Simulation summary

P at the fcc Cu Σ13 (320)[001] symmetric tilt boundary, Cu substitutional site, 1.7 Å off the boundary plane, 1 solute/0.69 nm²; r2SCAN meta-GGA (remark: this method missed its lab check); E_seg relative to a substitutional site in bulk Cu (negative if bound): -0.29 eV